Simulation summary

Formula & System & Theory & Remark & Specific resistance added to the clean boundary's [fΩ m²] & Specific resistance [fΩ m²] & Mean electron reflection probability [%] & Landauer conductance per area [×10¹⁵ S/m²] \\
\hline
P-doped Σ9 (114)[1-10] symmetric tilt grain boundary in bcc W & interstitial, 1.17 solute atoms per nm² & LAK + Landauer transport & the same calculation in r2SCAN missed its lab check on pure metals' clean boundaries; may not be converged & 0.1 & 1.64 & 55.7 & 0.3391 \\